DFT results

- ordered FrBr0.75I0.25 (space group Cmmm): LC-ωPBE (remark: without LO-TO splitting) top zone-centre optical mode 76 1/cm
- NiNbP2 (space group P63/mmc): SevenNet-l3i5 (machine-learned potential) (remark: without LO-TO splitting) top zone-centre optical mode 419 1/cm
- CuAuAgIn (space group I-4m2), on the lattice of PdAuAgIn: HISS (remark: without LO-TO splitting) top zone-centre optical mode 150 1/cm
- CuGa3As2Te2 (space group P-4m2): PET-OMat-S (machine-learned potential) (remark: without LO-TO splitting) top zone-centre optical mode 245 1/cm